DFT results

Formula  System  Functional  Remark  Result
tetragonal (P42/nmc) phase of Hf₀.₅Zr₀.₅O₂ doped with Mg on 6.25% of cation sites, with 3.12% of the O sites vacant for charge compensation  epitaxially strained to the (001) plane of the polar phase at 0% biaxial strain, in its own lowest-energy orientation, single Hf₁₅Zr₁₅Mg₂O₆₂ SQS  r2SCAN+rVV10  this method missed its lab check  total energy relative to the ferroelectric orthorhombic (Pca2_1) film 9.1 meV per formula unit
phosphorus vacancy near the interface of Al₂O₃ with the In-terminated (001) surface of InP  7.9 Å into the InP from interface 2, the lower cation-terminated (001) face of InP against Al2O3, at a site bonded to 4 In  TASK  one site in one model; the same calculation in HSE06 missed its lab check  E(+1/-1) − EV, with EV of InP 0.77 eV
bare (101̄0) face of AlN  N atom (bonded to 2 C and Hf) of intact adsorbed Hf(NMe2)4, areal coverage of 0.59 per square nanometer  r2SCAN+rVV10  partly dissociated, with a bond stretched by over 18%  smallest bond length d(N–C) 1.44 Å; largest bond length d(N–C) 1.45 Å; r(N-Hf) 2.04 Å; perpendicular height above the outermost heavy atom of the adsorbate-free substrate 3.8 Å
GaAlAs2 (P-4m2) with Cd on 6.25% of the Ga sites (6.8×10²⁰ cm⁻³)  ordered alloy, periodic array of neutral dopants, at the undoped r2SCAN lattice, no spin-orbit coupling  HSE06 on r2SCAN geometries  not checked against measurements  distance of EF below the VB edge 0.195 eV; EC − EF 1.961 eV